{"compound": "bcc Mo(111) with a cubic Ca(111) overlayer", "method": "r2SCAN+rVV10", "ideal work of separation (W_sep) [J m⁻²]": 2.27, "shortest interatomic distance across the interface [Å]": 2.84, "contact potential difference V_CPD [eV]": -0.793}
{"compound": "P-6m2 WC(11-20) on P63/mmc Pt2B(0001)", "method": "r2SCAN+rVV10", "ideal work of separation (W_sep) [J m⁻²]": 4.53, "shortest interatomic distance across the interface [Å]": 2.13, "contact potential difference V_CPD [eV]": -0.690}
{"compound": "cubic AlAs(110) with a monoclinic Ga2O3(100) overlayer", "method": "r2SCAN+rVV10", "ideal work of separation (W_sep) [J m⁻²]": 0.674, "shortest interatomic distance across the interface [Å]": 1.85, "interface dipole [eV]": -0.571}
{"compound": "rhombohedral Al2O3(0001) with a trigonal PtSe2(0001) overlayer", "method": "r2SCAN+rVV10", "remark": "this method failed a lab check: work of separation", "ideal work of separation (W_sep) [J m⁻²]": 0.470}
{"compound": "orthorhombic YAlO3(110) with a hexagonal AlN(10-10) overlayer", "method": "r2SCAN+rVV10", "ideal work of separation (W_sep) [J m⁻²]": 2.55, "shortest interatomic distance across the interface [Å]": 1.79, "interface dipole [eV]": 0.376}
{"compound": "cubic ZnS(100) with a tetragonal HfH2(101) overlayer", "method": "r2SCAN+rVV10", "remark": "this method failed a lab check: work of separation", "ideal work of separation (W_sep) [J m⁻²]": 1.51}
{"compound": "cubic ZrO2(111) with a cubic LiCl(100) overlayer", "method": "r2SCAN+rVV10", "ideal work of separation (W_sep) [J m⁻²]": 0.413, "shortest interatomic distance across the interface [Å]": 1.95, "interface dipole [eV]": 0.0101}
{"compound": "α-B6O(10-11) with a fcc Ac(111) overlayer, lattice match 2", "method": "r2SCAN+rVV10", "remark": "this method failed a lab check: work of separation", "ideal work of separation (W_sep) [J m⁻²]": 3.35}